DFT results

* Sr₂SbBr (I4₁/amd): r²SCANh calculated energy gap 1.76 eV
* Ga5Al3Sb8 (Pm): r2SCAN meta-GGA lattice parameter along the a axis 7.530 Å, lattice parameter b 8.698 Å, unit-cell parameter c 7.530 Å
* BaAg2SiSe2Te2 (C2), (100) surface, 14.7 Å film: DFT (PBEsol) (remark: doubtful: the cells may differ in a second way, such as a distortion that only some of them made, so their differences needn't come from the stated change) calculated energy gap 0.74 eV
* AlB2-type TiB2 (P6/mmm), Nb substituting for Ti, 4.17% Nb: BEEF-vdW mean density of states in a window of roughly ±0.4 eV centred on E_F 0.164 states/eV per atom
* TiV3 (Cmcm), (001) surface, 10.5 Å film: r2SCAN meta-GGA mean density of states in a window of roughly ±0.2 eV centred on E_F 1.478 states/eV per atom
* Zn₃Sn₅O₈ (P4mm): r²SCAN+rVV10 formation energy -1.32 eV/atom
* W₅Mo₇ (P2/m), substitutional Pb on the Mo site (site 4 of 4), sublattice concentration 1/14: DFT (PBEsol) substitution energy 2.89 eV
* MgYScAl (F-43m), Hf substituting for Y, 1 in 8: SCAN mean density of states in a window of roughly ±0.4 eV centred on E_F 0.608 states/eV per atom
* Laves phase RbBi₂: DFT (PBEsol) (remark: doubtful: the k-mesh, or the interpolation on it, may be too coarse) mean density of states in a window of roughly ±0.4 eV centred on E_F 0.298 states/eV per atom
* Sr₂Bi₃ (Pnna), neutral O interstitial defect, 40-atom host supercell, Bi-rich regime: DFT (PBEsol) E_f -2.57 eV
* Zn₃S₂Te (Cc), substitutional Br on the S site (site 1 of 2), sublattice concentration 1/12: HSE06 hybrid DFT calculated widest DOS gap near the Fermi level E_F 2.385 eV, calculated energy of the lowest unoccupied state relative to the highest occupied state 0.000 eV
* Y6TaNbO14 (C2): DFT (PBEsol) V/N 13.1 A^3/atom